{"compound": "tetragonal (P42/nmc) ZrO2 with Sc on 6.25% of the cation sites and compensating vacancies on 1.56% of the O sites", "system": "clamped to the polar phase's (111) plane at +2% biaxial strain, in its own lowest orientation, one quasi-random Zr30Sc2O63 cell", "method": "PBEsol", "remark": "not checked against measurements; the tetragonal cell is distorted, and is tetragonal only on average", "shortest cell edge in the pseudocubic setting [Å]": 5.097, "intermediate pseudocubic lattice parameter [Å]": 5.113, "longest pseudocubic lattice constant [Å]": 5.209}
{"compound": "non-polar orthorhombic (Pbcn) HfO2 with Ga on 12.5% of the cation sites and Nb on 12.5% of the cation sites", "system": "stress-free, one quasi-random Hf24Ga4Nb4O64 cell", "method": "LDA", "remark": "not checked against measurements", "shortest cell edge in the pseudocubic setting [Å]": 4.834, "intermediate pseudocubic lattice parameter [Å]": 5.075, "longest pseudocubic lattice constant [Å]": 5.593}
{"compound": "monoclinic (P21/c) Hf0.5Zr0.5O2 with La on 6.25% of the cation sites and P on 6.25% of the cation sites", "system": "stress-free, one quasi-random Hf14Zr14La2P2O64 cell", "method": "PBEsol", "remark": "not checked against measurements", "shortest cell edge in the pseudocubic setting [Å]": 5.182, "intermediate pseudocubic lattice parameter [Å]": 5.185, "longest pseudocubic lattice constant [Å]": 5.370}
{"compound": "HfO₂ in the tetragonal P42/nmc structure with Gd replacing 12.5% of the cations, charge-balanced by vacancies on 3.12% of the O sites", "system": "0 GPa, Hf₂₈Gd₄O₆₂ quasirandom supercell, single configuration", "method": "PBEsol", "remark": "not checked against measurements; the tetragonal cell is distorted, and is tetragonal only on average", "shortest cell edge in the pseudocubic setting [Å]": 5.109, "intermediate pseudocubic lattice parameter [Å]": 5.112, "longest pseudocubic lattice constant [Å]": 5.131}
{"compound": "P42/nmc tetragonal HfO₂ containing 6.25% magnesium and 12.5% tantalum on the metal sites", "system": "0 GPa, Hf₂₆Ta₄Mg₂O₆₄ quasirandom supercell, single configuration", "method": "r²SCAN", "remark": "not checked against measurements; the tetragonal cell is distorted, and is tetragonal only on average", "shortest cell edge in the pseudocubic setting [Å]": 5.035, "intermediate pseudocubic lattice parameter [Å]": 5.064, "longest pseudocubic lattice constant [Å]": 5.210}
{"compound": "ZrO₂ in the tetragonal P42/nmc structure with Ca replacing 3.12% of the cations, charge-balanced by vacancies on 1.56% of the O sites", "system": "Zr₃₁CaO₆₃ SQS supercell, one configuration, matched to the polar phase's (111) plane at -2% biaxial strain, own lowest-energy orientation", "method": "r²SCAN+rVV10", "remark": "not checked against measurements", "shortest cell edge in the pseudocubic setting [Å]": 5.078, "intermediate pseudocubic lattice parameter [Å]": 5.079, "longest pseudocubic lattice constant [Å]": 5.192}
{"compound": "antipolar orthorhombic (Pbca) Hf0.5Zr0.5O2 with Ti on 6.25% of the cation sites", "system": "stress-free, one quasi-random Hf15Zr15Ti2O64 cell", "method": "PBEsol", "remark": "not checked against measurements", "shortest cell edge in the pseudocubic setting [Å]": 4.987, "intermediate pseudocubic lattice parameter [Å]": 5.044, "longest pseudocubic lattice constant [Å]": 5.216}
{"compound": "Hf₀.₅Zr₀.₅O₂ in the antipolar Pbca structure with a cation-site Si doping level of 6.25%", "system": "Hf₁₅Zr₁₅Si₂O₆₄ SQS supercell, one configuration, matched to the polar phase's (001) plane at -3% biaxial strain, own lowest-energy orientation", "method": "r²SCAN+rVV10", "remark": "not checked against measurements", "shortest cell edge in the pseudocubic setting [Å]": 4.872, "intermediate pseudocubic lattice parameter [Å]": 5.135, "longest pseudocubic lattice constant [Å]": 5.225}
{"compound": "Y-substituted polar orthorhombic ZrO₂ with Y on 6.25% of cation sites and 1.56% of the O sites vacant to compensate it", "system": "Zr₃₀Y₂O₆₃ SQS supercell, one configuration, matched to the polar phase's (001) plane at -3% biaxial strain, own lowest-energy orientation", "method": "r²SCAN", "remark": "not checked against measurements", "shortest cell edge in the pseudocubic setting [Å]": 4.935, "intermediate pseudocubic lattice parameter [Å]": 5.137, "longest pseudocubic lattice constant [Å]": 5.358}
{"compound": "non-polar orthorhombic (Pbcn) HfO2 with N on 6.25% of the anion sites and compensating vacancies on 3.12% of the O sites", "system": "no applied stress or strain, modeled with a Hf₃₂O₅₈N₄ cell", "method": "r²SCAN", "remark": "not checked against measurements", "shortest cell edge in the pseudocubic setting [Å]": 4.955, "intermediate pseudocubic lattice parameter [Å]": 5.227, "longest pseudocubic lattice constant [Å]": 5.680}
{"compound": "tin-doped HfO₂ in the non-polar orthorhombic Pbcn structure, with Sn on 3.12% of cation sites and uncompensated V_O on 3.12% of O sites", "system": "0 GPa, Hf₃₁SnO₆₂ quasirandom supercell, single configuration", "method": "r²SCAN+rVV10", "remark": "not checked against measurements", "shortest cell edge in the pseudocubic setting [Å]": 4.908, "intermediate pseudocubic lattice parameter [Å]": 5.194, "longest pseudocubic lattice constant [Å]": 5.697}
{"compound": "antipolar orthorhombic (Pbca) HfO₂ doped with 3.12 cat.% Sr, charge-compensated by oxygen vacancies on 1.56% of the O sites", "system": "Hf₃₁SrO₆₃ SQS supercell, one configuration, matched to the polar phase's (111) plane at -2% biaxial strain, own lowest-energy orientation", "method": "LDA", "remark": "not checked against measurements", "shortest cell edge in the pseudocubic setting [Å]": 4.927, "intermediate pseudocubic lattice parameter [Å]": 4.994, "longest pseudocubic lattice constant [Å]": 5.150}
{"compound": "monoclinic (P21/c) ZrO2 with Ga on 12.5% of the cation sites and compensating vacancies on 3.12% of the O sites", "system": "clamped to the polar phase's (001) plane at -2% biaxial strain, in its own lowest orientation, one quasi-random Zr28Ga4O62 cell", "method": "r²SCAN", "remark": "not checked against measurements", "shortest cell edge in the pseudocubic setting [Å]": 4.953, "intermediate pseudocubic lattice parameter [Å]": 5.177, "longest pseudocubic lattice constant [Å]": 5.335}
{"compound": "Hf₀.₅Zr₀.₅O₂ in the tetragonal P42/nmc structure with Sr replacing 3.12% of the cations, charge-balanced by vacancies on 1.56% of the O sites", "system": "Zr₁₆Hf₁₅SrO₆₃ SQS supercell, one configuration, matched to the polar phase's (001) plane at -2% biaxial strain, own lowest-energy orientation", "method": "PBEsol", "remark": "not checked against measurements", "shortest cell edge in the pseudocubic setting [Å]": 4.939, "intermediate pseudocubic lattice parameter [Å]": 5.148, "longest pseudocubic lattice constant [Å]": 5.199}
{"compound": "Sr-substituted polar orthorhombic ZrO₂ with Sr on 3.12% of cation sites and 1.56% of the O sites vacant to compensate it", "system": "Zr₃₁SrO₆₃ SQS supercell, one configuration, matched to the polar phase's (001) plane at -3% biaxial strain, own lowest-energy orientation", "method": "LDA", "remark": "not checked against measurements", "shortest cell edge in the pseudocubic setting [Å]": 4.871, "intermediate pseudocubic lattice parameter [Å]": 5.066, "longest pseudocubic lattice constant [Å]": 5.285}
{"compound": "monoclinic (P21/c) HfO2 with Ce on 12.5% of the cation sites", "system": "clamped to the polar phase's (111) plane at 0% biaxial strain, in its own lowest orientation, one quasi-random Hf28Ce4O64 cell", "method": "PBEsol", "remark": "not checked against measurements; the monoclinic phase is strongly distorted", "shortest cell edge in the pseudocubic setting [Å]": 5.089, "intermediate pseudocubic lattice parameter [Å]": 5.199, "longest pseudocubic lattice constant [Å]": 5.405}
{"compound": "antipolar o-HfO₂ (Pbca) containing 12.5% Gd and 6.25% Ge on a cation basis plus compensating V_O on 3.12% of the O sublattice", "system": "0 GPa, Hf₂₆Gd₄Ge₂O₆₂ quasirandom supercell, single configuration", "method": "PBEsol", "remark": "not checked against measurements; a more distorted form of the stress-free antipolar phase is lower", "shortest cell edge in the pseudocubic setting [Å]": 5.037, "intermediate pseudocubic lattice parameter [Å]": 5.099, "longest pseudocubic lattice constant [Å]": 5.232}
{"compound": "Pca2₁ Hf₀.₅Zr₀.₅O₂", "system": "Hf₁₆Zr₁₆O₆₄ SQS supercell, one configuration, matched to the polar phase's (001) plane at +2% biaxial strain, own lowest-energy orientation", "method": "r²SCAN", "remark": "not checked against measurements", "shortest cell edge in the pseudocubic setting [Å]": 4.995, "intermediate pseudocubic lattice parameter [Å]": 5.152, "longest pseudocubic lattice constant [Å]": 5.372}
{"compound": "germanium-doped Hf₀.₅Zr₀.₅O₂, monoclinic P21/c polymorph, 18.8% cation-site doping", "system": "0 GPa, Hf₁₃Zr₁₃Ge₆O₆₄ quasirandom supercell, single configuration", "method": "LDA", "remark": "not checked against measurements; the monoclinic phase is strongly distorted", "shortest cell edge in the pseudocubic setting [Å]": 5.022, "intermediate pseudocubic lattice parameter [Å]": 5.032, "longest pseudocubic lattice constant [Å]": 5.288}
{"compound": "monoclinic (P21/c) ZrO2 with La on 6.25% of the cation sites, Al on 6.25% of the cation sites and compensating vacancies on 3.12% of the O sites", "system": "stress-free, one quasi-random Zr28La2Al2O62 cell", "method": "r²SCAN+rVV10", "remark": "not checked against measurements", "shortest cell edge in the pseudocubic setting [Å]": 5.150, "intermediate pseudocubic lattice parameter [Å]": 5.230, "longest pseudocubic lattice constant [Å]": 5.261}
{"compound": "ZrO₂ in the tetragonal P42/nmc phase", "system": "in-plane lattice fixed to the polar phase's (101) plane at +2% biaxial strain, most stable orientation of this phase", "method": "r²SCAN", "remark": "not checked against measurements", "shortest cell edge in the pseudocubic setting [Å]": 5.087, "intermediate pseudocubic lattice parameter [Å]": 5.173, "longest pseudocubic lattice constant [Å]": 5.250}
{"compound": "polar orthorhombic (Pca21) Hf0.5Zr0.5O2 with Ca on 3.12% of the cation sites and compensating vacancies on 1.56% of the O sites", "system": "clamped to the polar phase's (111) plane at +2% biaxial strain, in its own lowest orientation, one quasi-random Zr16Hf15CaO63 cell", "method": "r²SCAN", "remark": "not checked against measurements", "shortest cell edge in the pseudocubic setting [Å]": 5.100, "intermediate pseudocubic lattice parameter [Å]": 5.128, "longest pseudocubic lattice constant [Å]": 5.314}
{"compound": "monoclinic Hf₀.₅Zr₀.₅O₂, space group P21/c, doped with strontium (6.25% of cation sites) and containing 3.12% compensating oxygen vacancies", "system": "Hf₁₅Zr₁₅Sr₂O₆₂ SQS supercell, one configuration, matched to the polar phase's (001) plane at 0% biaxial strain, own lowest-energy orientation", "method": "r²SCAN+rVV10", "remark": "not checked against measurements", "shortest cell edge in the pseudocubic setting [Å]": 5.046, "intermediate pseudocubic lattice parameter [Å]": 5.275, "longest pseudocubic lattice constant [Å]": 5.285}
{"compound": "Hf₀.₅Zr₀.₅O₂ in the tetragonal P42/nmc structure with Mg replacing 3.12% of the cations, charge-balanced by vacancies on 1.56% of the O sites", "system": "Zr₁₆Hf₁₅MgO₆₃ SQS supercell, one configuration, matched to the polar phase's (001) plane at +1% biaxial strain, own lowest-energy orientation", "method": "LDA", "remark": "not checked against measurements; the tetragonal cell is distorted, and is tetragonal only on average", "shortest cell edge in the pseudocubic setting [Å]": 4.999, "intermediate pseudocubic lattice parameter [Å]": 5.046, "longest pseudocubic lattice constant [Å]": 5.240}